DFT results

ordered BaS0.2Se0.8 [#71]; GGA-PBEsol (remark: doubtful); average electron effective mass: 0.41 m_0
nickel gallium germanide Ni2GaGe2 [#59], (100) face, 6.0 Å film; HISS+SOC; density of states within about 0.2 eV of the Fermi energy: 0.307 states/eV per atom
ZrVS2Se2 [P2/m], sheet, 1 layer; TASK; net magnetization: 0.18 μB/atom
gallium aluminum sulfide GaAlS3 [#155], Se_{S} defect (site 1 of 2), 1 in 24; AM05 (remark: doubtful: it includes the strain energy of another functional's geometry); ΔE_sub: 0.35 eV
Lu-Mn-Al compound LuMn4Al8 [#12]; SCAN+rVV10; density of states within about 0.4 eV of the Fermi energy: 0.566 states/eV per atom
Mg-Ti-Pt compound MgTi2Pt2 [#127], (101) face, 9.6 Å film; r²SCAN; electron work function: 3.68 eV
Zr2B [R-3m]; r2SCAN+rVV10; density of states within about 0.4 eV of the Fermi energy: 0.607 states/eV per atom
calcium ruthenium germanide CaRu4Ge6 [#121], (001) face, 9.1 Å film; GGA-PBEsol; average nearest-neighbor distance ⟨d_NN⟩: 2.479 angstrom; slab thickness d between the centres of the outermost atoms: 8.113 angstrom; shortest interatomic contact: 2.401 angstrom
SiGe [Amm2], neutral Si vacancy (next to 3 Ge and 1 Si), under +1.5% of biaxial strain in the (10-10) plane, 32-atom cell; HSE; theoretical E_gap (HOMO-LUMO): 0.000 eV
aluminum selenide Al2Se5 [#12]; HSE06+D3(BJ); theoretical largest eigenvalue gap in the neighborhood of the Fermi level: 2.052 eV; theoretical E_gap (HOMO-LUMO): 2.052 eV
Sn3Te2S4, atomically thin sheet; PBEsol+D3(BJ); electron affinity (EA): 5.11 eV
ZnAlAsSe [R3m], (11-20) surface, 4.0 Å film; TASK; electron affinity (EA): 2.42 eV
sodium copper trifluoride [#62], (001) face, 5.4 Å film; SevenNet-0+D3(BJ) (machine-learned potential); E_surf: 0.45 J m⁻²
niobium selenide Nb5Se4 [#87], Rh_{Nb} defect (12-fold site), 1 in 15; r²SCAN; a-axis lattice constant: 9.970 angstrom; lattice constant c: 3.400 angstrom; average distance from the dopant site to its 12 nearest neighbors: 2.879 angstrom; relative change in volume per atom: -0.891 %
strontium tantalum niobium oxide Sr2TaNb4O9 [#123], C_{O} defect (next to 2 Ta), 1 in 18; HSE; density of states within about 0.4 eV of the Fermi energy: 0.114 states/eV per atom
EuAl2Ge2 [P-3m1], (11-20) surface, 4.2 Å film; HSE; ionization potential: 4.26 eV